Calculations on the rhodium titanium telluride RhTiTe4 (C2/m) with r2SCAN+rVV10 yield a DOS at E_F of 0.38 per eV per atom. With DFT (r2SCAN), we obtain for Sc2VInC (P4/mmm) a DOS at E_F of 0.28 per eV per atom.